CH3-functionalized a-SiO2 with 4.1 Si-CH3 sites per nm², surface Si atom (bonded to 2 O and C, and to F of the adsorbate; 1.9 Å below the adsorbate-free surface's top heavy atom) beside reacted F2 (split into F (on Si) and CH3F (with CH3 from the slab, with no bond to the surface)), θ = 0.69 nm⁻² by r2SCAN+rVV10 (remark: one small patch, and a learned potential made the glass; other products may be lower) => smallest bond length d(Si–O) 1.62 Å, longest Si–O bond length 1.63 Å, internuclear distance of the silicon-carbon bond 1.82 Å, Si(surface)-F(adsorbate) bond distance 1.59 Å